Computed values

According to r2SCAN+rVV10, the reconstructed C54 TiSi2(001) slab with 5.1 F per nm² adsorbed (cell area 1.57 nm²) (remark: a rebuilt layer, which a real surface needn't reach) has a back-bond scission count per cell of 15.
According to r2SCAN+rVV10, a surface O atom (bonded to H and 2 Zn; accepting an H bond from O; 0.1 Å above the adsorbate-free surface's top heavy atom; one of 2 alike) beside intact adsorbed HfCp(NMe2)3 on ZnO(0001) (wurtzite, hydroxylated, 5.6 bridging OH/nm²) (surface coverage 0.92 nm⁻²) (remark: the slab has an unscreened polarization field; partly dissociated, with a bond stretched by over 18%; a bond of the surface opens) has a length of the O–H bond of 0.96 Å, a shortest O-Zn bond distance of 2.03 Å, a d_max(O–Zn) of 2.08 Å and a H···acceptor distance of the hydrogen bond accepted from O of 1.93 Å.